| Crystal | Symmetry | Method | Result |
|---|---|---|---|
| Cd₂Ba₂As₃ | #12 | r²SCAN+rVV10 | pressure derivative of the band gap 19.8 meV/GPa; calculated band gap volume deformation potential -0.95 eV; calculated volume deformation potential of the minimum direct band gap -1.00 eV; B 48.0 GPa |
| NiZn₂AsO₆ | #15 | r²SCAN+U | pressure derivative of the band gap 9.9 meV/GPa; calculated band gap volume deformation potential -1.71 eV; calculated volume deformation potential of the minimum direct band gap -1.77 eV; relative change in magnetic moment per unit volumetric strain, (dM/M)/(dV/V) 1.23; B 173 GPa |